First-principles data

Crystal & System & Method & Remark & Electronic energy of the sextet relative to the quartet [eV] \\
\hline
gaseous FeO(OH)2⁺ & quartet, cation of: dihydroxooxoiron & ωB97M-V//ωB97X-D3(BJ) & a ground state's spin is unsure; spin-contaminated & 0.33 \\
gaseous Mo(CNMe)⁻ & quartet, anion of: (methyl isocyanide)molybdenum & r2SCAN-D4//ωB97X-D3(BJ) & - & 0.08 \\
gaseous WCp & name: (cyclopentadienyl)tungsten & r2SCAN-D4//ωB97X-D3(BJ) & a ground state's spin is unsure; a structure keeps a stray imaginary mode & 0.08 \\
gaseous Mo(CO)(NH3)⁻ & quartet, anion of: ammine(carbonyl)molybdenum & PBE0-D3(BJ)//ωB97X-D3(BJ) & - & 0.21 \\